Simulation summary

Ti2VMoC4 (11-20) surface in R3m, no. 160, 4.5 Å film by DFT-HSE06 (remark: doubtful: it includes the strain energy of another functional's geometry) => surface energy per unit area 3.47 J/m²
ZrPd2Sb (10-10) surface in P6_3/mmc, no. 194, 11.5 Å film by HSE03 (remark: doubtful: it includes the strain energy of another functional's geometry) => surface energy per unit area 1.54 J/m²
CrCo5Ga4 (110) surface in P4/mmm, no. 123, 8.0 Å film by optPBE-vdW (remark: doubtful: it includes the strain energy of another functional's geometry) => surface energy per unit area 1.58 J/m²
CoPt3Cu2 in Pmm2, (110) surface, 8.7 Å film by EAM (force field) => surface energy per unit area 2.14 J/m²
aluminium diboride (AlB2) in P6/mmm, no. 191, (11-20) slab, 7.5 Å film by DFT-HSE06 (remark: doubtful: it includes the strain energy of another functional's geometry) => surface energy per unit area 2.31 J/m²
La5SiTe4 (110) surface in I4/m, no. 87, 14.2 Å film by DFT-HSE06 (remark: doubtful: it includes the strain energy of another functional's geometry) => surface energy per unit area 0.55 J/m²
K3OBr in P4/mbm, (100) surface, 18.2 Å film by DFT-r2SCAN => surface energy per unit area 0.30 J/m²
Y4CoAg (110) surface in C2/c, no. 15, 13.5 Å film by HISS (remark: doubtful: it includes the strain energy of another functional's geometry) => surface energy per unit area 0.82 J/m²
W2CoNi in C2/m, (010) surface, 6.9 Å film by DFT-PBEsol (remark: doubtful) => surface energy per unit area 2.86 J/m²
dilithium peroxide (LiO) in P-6m2, no. 187, (11-20) slab, 9.3 Å film by r2SCAN+D4 => surface energy per unit area 1.14 J/m²
dilithium oxide (Li2O) in Fm-3m, no. 225, (311) slab, 18.0 Å film by MACE-MPA-0 (machine-learned potential) => surface energy per unit area 1.35 J/m²
Mg2GaAl2 in P2/m, (001) surface, 13.8 Å film by vdW-DF (remark: doubtful: it includes the strain energy of another functional's geometry) => surface energy per unit area 0.77 J/m²
Sr2Cu2CoO2S2 in I4/mmm, (100) surface, 7.6 Å film by DFT-HSE06 (remark: doubtful: it includes the strain energy of another functional's geometry) => surface energy per unit area 0.65 J/m²
D019 WIr3 (0001) surface, 4.4 Å film by DFT-r2SCAN => surface energy per unit area 2.68 J/m²
TaNbSi (110) surface in Fmmm, no. 69, 8.8 Å film by vdW-DF2 (remark: doubtful: it includes the strain energy of another functional's geometry) => surface energy per unit area 1.95 J/m²
LaY4P5 in Immm, (100) surface, 8.0 Å film by DFT-PBEsol => surface energy per unit area 1.50 J/m²
Zr3CoAl3Sn2 in P-62m, (10-10) surface, 12.1 Å film by DFT-r2SCAN => surface energy per unit area 1.13 J/m²
Ca2AlGeAs (010) surface in P2_1/m, no. 11, 16.9 Å film by DFT-r2SCAN => surface energy per unit area 0.88 J/m²
LaSn (001) surface in Cmcm, no. 63, 13.2 Å film by DFT-r2SCAN => surface energy per unit area 0.80 J/m²
Ba5Ag (110) surface in P4/mmm, no. 123, 5.9 Å film by r2SCAN+SOC (remark: doubtful: it includes the strain energy of another functional's geometry) => surface energy per unit area 0.32 J/m²
VSiO3 (001) surface in C2/c, no. 15, 5.0 Å film by DFT-PBEsol (remark: not the ground state) => surface energy per unit area 1.00 J/m²
LaCO (010) surface in C2/m, no. 12, 7.9 Å film by DFT-r2SCAN (remark: doubtful: it includes the strain energy of another functional's geometry) => surface energy per unit area 0.90 J/m²
SrTlO2Br (010) surface in P2_1/m, no. 11, 8.7 Å film by LAK (remark: doubtful: it includes the strain energy of another functional's geometry) => surface energy per unit area 0.44 J/m²
SrWGaO5 (010) surface in C2/c, no. 15, 9.1 Å film by HISS (remark: doubtful: it includes the strain energy of another functional's geometry) => surface energy per unit area 0.54 J/m²